Calculations on a Zn atom (neighbours O at 1.96, 1.99, 2.03 and 2.05 Å; nearest metal In at 3.16 Å; 2.34 Å from the defect) at an O vacancy (charge +2; the missing O was bonded to 2 In and 2 Zn; nearest metals Zn at 2.3 Å, In at 2.5 Å, Zn at 3.1 Å, Ga at 3.3 Å and In at 3.3 Å) in low-density amorphous structure of InGaZnO4 at 5.24 grams per cubic centimetre with LAK ΔSCF on r2SCAN geometries (remark: not checked against measurements; a learned potential made the glass; without the cell's charged background, about 0.2 eV higher per unit of positive charge) yield a ΔBE(Zn 2p) relative to the Zn mean in the defect-free film of 0.68 eV.